CoPd2Zr [No. 123] by MACE-MPA-0 (machine-learned potential) → B0 177 GPa
InLi2Ni [No. 216] by PET-OMat-S (machine-learned potential) → B0 57 GPa
Co3Ga2Zn2 [No. 166] by PET-OMat-S (machine-learned potential) → B0 132 GPa
B3NP2 [No. 156] by r2SCAN meta-GGA → B0 200 GPa
Al7CdSr2 [No. 115] by DFT (PBEsol) → B0 57 GPa
GaMnTa [No. 107] by DFT (PBEsol) → B0 169 GPa
Ag5Sn2 [P4/mmm] by MACE-MPA-0 (machine-learned potential) → B0 58 GPa
Ti5C4O [R-3m] by r2SCAN meta-GGA → B0 248 GPa
B4NbSr [No. 191] by DFT (PBEsol) → B0 182 GPa
Cs2La2SSe3 [No. 156] by r2SCAN meta-GGA → B0 35 GPa
Cu2NbTa3W2 [No. 25] by MACE-MPA-0 (machine-learned potential) → B0 210 GPa
Ga2Mn3Si [No. 65], on the lattice of Mn3Al2Si by r2SCAN meta-GGA → B0 134 GPa
AgV3 [No. 221] by PET-OMAD-S (machine-learned potential) → B0 164 GPa
CdO8P2Ti [No. 12] by MACE-MPA-0 (machine-learned potential) → B0 59 GPa
BiCdPSr2 [No. 36] by MACE-MPA-0+D3(BJ) (machine-learned potential) → B0 40 GPa
AgLaO2 [No. 166] by DFT (PBEsol) → B0 102 GPa
FeMnPtTi [No. 216] by MACE-MPA-0 (machine-learned potential) → B0 173 GPa
Ni3W [No. 59] by r2SCAN meta-GGA → B0 273 GPa
Ca2Si3O8 [C2/m] by MACE-MPA-0 (machine-learned potential) → B0 163 GPa
Fe3S2Sn [No. 194] by DFT-LDA → B0 59 GPa
CuRh8 [No. 139] by DFT (PBEsol) → B0 276 GPa
MgPb2S5Sn2 [No. 160] by MACE-MPA-0 (machine-learned potential) → B0 55 GPa
Co4CuNi [No. 174] by DFT-LDA → B0 252 GPa
CoInS2 [No. 166], on the lattice of AuCoS2 by DFT-LDA → B0 155 GPa